Simulation summary

## isolated Ru adatom on Co(0001) whose top layer contains Ti at a fraction of 1/4
RPBE results
remark: not checked against measurements; the added element's arrangement is assumed
hopping diffusion barrier in the easiest direction: 0.570 eV
barrier for exchange with a surface atom: 1.123 eV

## adsorbed Ir monomer on Cu(111) stretched biaxially by 3%
r2SCAN+rVV10 results
remark: not checked against measurements; functionals disagree on its spin
hopping diffusion barrier in the easiest direction: 0.023 eV

## lone P ad-atom on Ni(111)
RPBE results
remark: the same calculation in r2SCAN+rVV10 missed its lab check on barriers
hopping diffusion barrier in the easiest direction: 0.157 eV

## isolated Ru adatom on one Ag layer pseudomorphic with W(110)
r2SCAN+rVV10 results
remark: not checked against measurements; the clean slab's structure differs between functionals; the added element's arrangement is assumed
hopping diffusion barrier in the easiest direction: 0.279 eV
barrier for exchange with a surface atom: 0.793 eV

## isolated Cu adatom on Mo(110) whose top layer contains Ta at a fraction of 1/4
DFT-PBEsol results
remark: not checked against measurements; the added element's arrangement is assumed
hopping diffusion barrier in the easiest direction: 0.404 eV

## a single Ru adatom on two layers of pseudomorphic Pd on Ru(0001)
DFT-PBEsol results
remark: not checked against measurements; the added element's arrangement is assumed
hopping diffusion barrier in the easiest direction: 0.097 eV

## isolated Mo adatom on Ta(110) whose top layer contains W at a fraction of 1/4
RPBE results
remark: not checked against measurements; the added element's arrangement is assumed
hopping diffusion barrier in the easiest direction: 1.168 eV

## one adsorbed Hf atom on the bare (100) surface of TiN
r2SCAN+rVV10 results
remark: this method missed its lab check on barriers; the program warned about an electronic state
hopping diffusion barrier in the easiest direction: 0.337 eV